Calculated properties

According to DFT-r2SCAN, an In substitutional on Zr (In_Zr) in HfO4Zr (P-1, #2) (an ordered alloy) (remark: this charge state isn't settled) has a distance between In and its nearest neighbor O in the +3 charge state of 2.07 angstrom and a displacement of In from the lattice site in charge state +3 of 0.24 angstrom.